DFT results

Cd2Hg2Mg5ZnSe10 in Pm was studied in r2SCAN50 (remark: doubtful: it includes the strain energy of another functional's geometry), where its mixing energy relative to CdHgZn3Se5 and CdHgMg3Se5 in the R3m structure equals 2.475 meV per atom.